Computed values

PBEsol run on the Si-terminated fluorite CoSi2(111) / 8.2 Cl atoms per nm² / Si-terminated fluorite CoSi2(111) junction, listed from the bottom up, close-packed rows parallel, the two leads aligned (remark: the same calculation in r2SCAN missed its lab check; an idealized interface; a lead's crystal is distorted beside the interface; a small or negative work is unsure; a lower structure may exist) finished: W_sep at the weakest cut = 0.09 J m-2